Computed values

Crystal & Case & Theory & Remark & Result \\
\hline
Ge(100)-(2×1), with one H on each dimer atom & etch step (*Ge)2(*GeH)Ge• + ClF3(g) → (*Ge)2(*GeH)GeF + ClF2(g) (the dangling bond taking F from ClF3), 1.28 nm² cell & r²SCAN+rVV10 & its k-points omit Γ, so the gap may be too wide & highest occupied level of the slab (before the step, relative to vacuum) -4.93 eV; lowest unoccupied level of the slab (before the step, relative to vacuum) -4.18 eV \\
NH2 on Rh(211) with 2.8 preadsorbed CH2CHCH2 per nm² & 1.07 nm² cell & rev-vdW-DF2 & - & shortest bond from adsorbate N to surface Rh 2.07 Å; N-H bond length within the adsorbate 1.02 Å \\
cubic yttrium oxide & silicon-silicon pair (Si_Y–Si_Y), charge +1, spin 1/2, on the Y site with 6 O at a mean 2.28 Å and the Y site with 6 O at a mean 2.28 Å, about C1 symmetry & HSE06 & this charge is never the stable one & net spin on all the O atoms 0.36 electrons; net spin on all the Si atoms 0.01 electrons; net spin on all the Y atoms 0.64 electrons \\
inward F transport at the C54-TiSi2(131) surface terminated by both Si and Ti & axes a < b < c, the most weakly bound atom of an adsorbed layer of 9.5 F atoms/nm² (7 per cell), with the others left on the surface, from its most stable site up to 2.15 Å deep to that 2.15 to 4.3 Å deep & r²SCAN+rVV10 on rescaled rev-vdW-DF2 geometries & not checked against measurements; metastable, as a structure with a displaced host atom lies over 1 eV lower; the saddle leads to a state with a displaced host atom; not the effective barrier, as the route passes a lower minimum that would trap the atom & energy of the saddle point relative to the starting site (without zero-point energy) 1.03 eV \\